TiNb3C4 (Cmmm) was studied in r2SCAN, where its density equals 7.08 g/cm³, its energy above competing phases equals 1 meV/atom, its cohesive energy equals 7.55 eV/atom and its states at Fermi level equals 0.36 per eV per atom. a film of hexagonal TiB2(10-12) on orthorhombic PtO2(110) was studied in r2SCAN+rVV10 (remark: this method failed a lab check: work of separation), where its work of separation equals 5.20 J/m². a Sc/amorphous Al2O3 stack was studied in r2SCAN (remark: a learned potential made the glass; this method failed a lab check: effective work function on HfO₂), where its effective work function equals 3.47 eV. BiOBr/MoS2 bilayer was studied in r2SCAN+rVV10 with HSE06 band edges (remark: this method failed a lab check: barrier for holes), where its hole barrier from the lower sheet into the upper equals 1.69 eV. Within r2SCAN+rVV10, a film of rhombohedral GeSb2Te4(0001) on tetragonal NaMgAs(001) is found to have a work of separation of 0.332 J/m², a shortest distance across of 3.10 Å and an interface dipole of 1.31 eV. the YSb–SiGe(110) interface was studied in r2SCAN with HSE06 band edges (remark: this method failed a lab check: a barrier's change between two nitrides or other such compounds on Si or Ge), where its electron barrier equals 0.819 eV and its hole barrier equals 0.216 eV. Within r2SCAN+rVV10, Pm-3m KMnF3(111) on P63/mmc WSe2(0001) is found to have a work of separation of 0.287 J/m², a shortest distance across of 2.92 Å and an interface dipole of 0.391 eV. a film of cubic HoTe(100) on orthorhombic Sb2Se3(100) was studied in r2SCAN+rVV10 (remark: this method failed a lab check: work of separation), where its work of separation equals 0.790 J/m². P42/ncm AuBr(001) on F-43m InP(100) was studied in r2SCAN+rVV10 with HSE06 band edges, where its valence offset (film less substrate) equals 0.339 eV and its conduction offset (film less substrate) equals 1.46 eV. Within r2SCAN+rVV10 with HSE06 band edges, the orthorhombic Ge2ON2(100)/orthorhombic ScAlN2(100) [wurtzite (11-20)] interface is found to have a valence offset (film less substrate) of -1.29 eV and a conduction offset (film less substrate) of -1.05 eV. Within r2SCAN, Ta8Sn (I4/mmm) is found to have a magnetic moment of 0.00 μB per atom. the GaN–amorphous AlTaO4 interface was studied in r2SCAN with hybrid band edges (remark: a learned potential made the glass), where its hole barrier equals 1.26 eV. Within r2SCAN+rVV10, a film of pyrite-type PdSb2(100) on rhombohedral BaSnF6(11-20) (remark: this method failed a lab check: work of separation) is found to have a work of separation of 0.234 J/m². Within r2SCAN+rVV10 with HSE06 band edges, the rock-salt LiF(100)/cubic Ge(110) interface, fit 4 is found to have a valence offset (film less substrate) of -4.92 eV and a conduction offset (film less substrate) of 6.26 eV. Within r2SCAN, Ba2HfO4 (I4/mmm) is found to have a bulk modulus of 120 GPa. a film of hexagonal TaSi2(0001) on hexagonal CdSe(10-10) was studied in r2SCAN+rVV10 (remark: this method failed a lab check: work of separation), where its work of separation equals 1.27 J/m². the β-Al0.5In0.5GaO3/β-Al0.75In0.25GaO3 heterojunction, (−201) orientation, at the in-plane lattice constant of β-Al0.75In0.25GaO3 was studied in a dielectric-dependent hybrid with spin–orbit coupling (remark: this method failed a lab check: barrier for holes), where its hole barrier from the first layer into the second equals 0.327 eV. Within r2SCAN, amorphous SiO2/HfO2 with an oxide layer of 75% Tb and 25% Sr (remark: a learned potential made the glass) is found to have a threshold shift of -0.628 V, an added thickness of 2.59 Å and an energy per cation from its crystalline oxide of -0.351 eV. the In0.1875Ga0.8125Sb/GaAs0.25Sb0.75 heterojunction, (001) orientation, at the in-plane lattice constant of InAs was studied in HSE06 with spin–orbit coupling, where its electron barrier from the first layer into the second equals -0.196 eV, its hole barrier from the first layer into the second equals 0.134 eV, its computed first layer's gap equals 0.439 eV and its computed second layer's gap equals 0.377 eV. Within r2SCAN+rVV10 with HSE06 band edges, the cubic HfO2(111)/rhombohedral Bi2Te2Se(0001) interface is found to have a valence offset (film less substrate) of -1.99 eV and a conduction offset (film less substrate) of 3.14 eV. Within HSE06, LiSnSe2 (P-1) is found to have a computed least direct gap of 2.03 eV and a computed band gap with spin-orbit coupling of 1.93 eV. Within r2SCAN+rVV10 with HSE06 band edges, orthorhombic Te2SO7(010) contacted by orthorhombic V6Si5(110) (remark: this method failed a lab check: a barrier's change between two metals on one substrate) is found to have an electron barrier of 1.26 eV and a hole barrier of 3.57 eV. Within r2SCAN+rVV10, a film of tetragonal Ti5Si4(100) on hexagonal Tb(10-11) is found to have a work of separation of 3.11 J/m², a shortest distance across of 2.81 Å and a contact potential of 0.557 eV. Within r2SCAN, the (10-12) surface of C14 VBe2 (P63/mmc) is found to have a work function of 3.99 eV. a film of hexagonal MoSe2(0001) on rock-salt LiI(100) was studied in r2SCAN+rVV10, where its work of separation equals 0.238 J/m², its shortest distance across equals 3.83 Å and its interface dipole equals 0.197 eV. a film of orthorhombic Pd3S(001) on rhombohedral Ni3C(10-14) was studied in r2SCAN+rVV10, where its work of separation equals 3.55 J/m², its shortest distance across equals 2.00 Å and its contact potential equals 0.0808 eV. a film of fcc Cu(110) on orthorhombic PtO2(100), fit 2 was studied in r2SCAN+rVV10 (remark: this method failed a lab check: work of separation), where its work of separation equals 3.06 J/m². Within r2SCAN, 1:2 ordered perovskite barium zinc tantalum oxide is found to have a volume of 13.7 Å³ per atom. Within r2SCAN+rVV10 with HSE06 band edges, YOI on In2Se3-oct is found to have an electron barrier from the lower sheet into the upper of 2.95 eV. Within r2SCAN+rVV10 with HSE06 band edges, Fm-3m Cu(111) on Pnnm CaBr2(010), fit 2 (remark: this method failed a lab check: a barrier's change between two metals on one substrate) is found to have an electron barrier of 2.84 eV and a hole barrier of 3.04 eV. a film of cubic SrO(100) on orthorhombic Ca3VN3(100) was studied in r2SCAN+rVV10, where its work of separation equals 1.02 J/m², its shortest distance across equals 2.31 Å and its interface dipole equals -0.338 eV. the LaSi–Cd2SeTe(001) interface was studied in r2SCAN, where its interface energy equals -1.12 J/m².